Computed values

Task: estimate the r2SCAN meta-GGA result for a complex of Ti substituting for Hf and a N interstitial in monoclinic HfO$_2$ [P2$_1$/c, monoclinic] (N↑ − N↓ equivalent to 0 μB at q = -1 and 1 μB at q = -2, higher-lying local minimum at q = -2) (remark: one charge is never the lowest (negative U); the host also self-traps holes; such energies were too low in their lab check).
Answer: vertical emission energy for radiative hole capture at charge state -2 2.73 eV

Task: estimate the HISS result for a complex of a Ga vacancy and a H interstitial in monoclinic Ga$_2$O$_3$ (Ga site type: 4 × O at mean 1.84 Å, spin polarization 1 μB at q = -1 and 0 μB at q = -2, metastable minimum used for q = -2) (remark: the host also self-traps holes; such values missed their lab check).
Answer: vertical emission energy for radiative hole capture at charge state -2 1.51 eV and E$_{opt}$ (vertical), hole photoionization to the valence band from charge -1 4.34 eV

Q: What does HISS give for an oxygen–zirconium divacancy in ZrHfO$_4$ [Pc, monoclinic] (O site, 1 Hf + 2 Zr neighbours at a mean 2.11 Å, net moment 0 μB at charge -2 and 1 μB at charge -3) (remark: the host also self-traps holes; such values missed their lab check)?
A: The vertical emission energy for radiative hole capture at charge state -3 is 4.42 eV.

Q: What does DD-r2SCAN give for substitutional Nb in diamond (C) (M$_{tot}$ = 1 μ_B at q = 0, M$_{tot}$ = 2 μ_B at q = -1) (remark: such values missed their lab check)?
A: The vertical emission energy for radiative electron capture at charge state 0 is 1.79 eV, the vertical photoionization energy for electron emission from charge state -1 is 1.89 eV, the vertical emission energy for radiative hole capture at charge state -1 is 3.70 eV and the E$_{opt}$ (vertical), hole photoionization to the valence band from charge 0 is 3.80 eV.

Q: What does HISS give for Ru substituting for Si in 4H-SiC (at the h site of Si, total magnetic moment 0 μ_B for q = 0 and 1 μ_B for q = -1) (remark: such values missed their lab check)?
A: The vertical emission energy for radiative electron capture at charge state 0 is 0.36 eV, the vertical photoionization energy for electron emission from charge state -1 is 1.03 eV, the vertical emission energy for radiative hole capture at charge state -1 is 2.65 eV and the E$_{opt}$ (vertical), hole photoionization to the valence band from charge 0 is 3.33 eV.

Q: What does r2SCAN meta-GGA give for a complex of substitutional As and substitutional Sb in diamond cubic Si [Fd$\bar{3}$m, cubic] (M$_{tot}$ = 0 μ_B at q = +2, M$_{tot}$ = 1 μ_B at q = +1) (remark: the pair isn't bound at some charges; such energies were too low in their lab check)?
A: The vertical emission energy for radiative electron capture at charge state +2 is 0.29 eV, the vertical photoionization energy for electron emission from charge state +1 is 0.35 eV, the vertical emission energy for radiative hole capture at charge state +1 is 0.42 eV and the E$_{opt}$ (vertical), hole photoionization to the valence band from charge +2 is 0.49 eV.

Task: estimate the DD-r2SCAN result for Cu substituting for Y in cubic Y$_2$O$_3$ (Y site type: 6 × O at mean 2.28 Å, spin polarization 2 μB at q = 0 and 1 μB at q = -1, metastable minimum used for q = -1) (remark: such values missed their lab check).
Answer: vertical emission energy for radiative electron capture at charge state 0 3.32 eV and vertical photoionization energy for electron emission from charge state -1 5.85 eV

Task: estimate the HISS result for a Fe interstitial in zinc-blende GaAs [F$\bar{4}$3m, cubic] (N↑ − N↓ equivalent to 4 μB at q = +2 and 3 μB at q = +1, higher-lying local minimum at q = +2) (remark: such values missed their lab check).
Answer: vertical emission energy for radiative electron capture at charge state +2 1.50 eV and E$_{opt}$ (vertical), hole photoionization to the valence band from charge +2 0.22 eV

Q: What does DD-r2SCAN give for N on O's site in anatase TiO2 [I41/amd] (net spin 0 μB at charge +5 and 1 μB at charge +4) (remark: it has rearranged away from the named sites; one charge is never the lowest (negative U); the host also self-traps holes; such values missed their lab check)?
A: The vertical emission energy for radiative hole capture at charge state +4 is 0.71 eV and the E$_{opt}$ (vertical), hole photoionization to the valence band from charge +5 is 3.76 eV.

Task: estimate the DD-r2SCAN result for Cu substituting for La in hexagonal La$_2$O$_3$ (M$_{tot}$ = 1 μ_B at q = +1, M$_{tot}$ = 0 μ_B at q = 0) (remark: it has rearranged away from the named sites; the same atoms are lower as another defect; such values missed their lab check).
Answer: vertical emission energy for radiative electron capture at charge state +1 3.63 eV and vertical photoionization energy for electron emission from charge state 0 5.87 eV

Task: estimate the r2SCAN meta-GGA result for Tc substituting for Ti in tetragonal TiSrO$_3$ (M$_{tot}$ = 2 μ_B at q = +1, M$_{tot}$ = 3 μ_B at q = 0) (remark: depends on the cell's size; may include a distortion of the host itself; such energies were too low in their lab check).
Answer: vertical emission energy for radiative electron capture at charge state +1 0.35 eV, vertical photoionization energy for electron emission from charge state 0 1.92 eV, vertical emission energy for radiative hole capture at charge state 0 0.38 eV and E$_{opt}$ (vertical), hole photoionization to the valence band from charge +1 1.95 eV

Task: estimate the DD-r2SCAN result for Re substituting for In in zinc-blende InP (M$_{tot}$ = 1 μ_B at q = +1, M$_{tot}$ = 0 μ_B at q = 0) (remark: such values missed their lab check).
Answer: vertical emission energy for radiative electron capture at charge state +1 0.78 eV, vertical photoionization energy for electron emission from charge state 0 0.97 eV, vertical emission energy for radiative hole capture at charge state 0 0.51 eV and E$_{opt}$ (vertical), hole photoionization to the valence band from charge +1 0.70 eV